First-principles data

According to HSE06-D3(BJ)//r2SCAN+rVV10, the ligand transfer F* + BCl3 → Cl* + BFCl2, which hands Cl to a top La atom (originally bonded to 9 F; already with 2 Cl in place of as many F) on LaF₃ (0001) (cell area 1.33 nm²) (remark: not checked against measurements) has an energy of the most stable bound state found, relative to the separated reactants of -2.06 eV.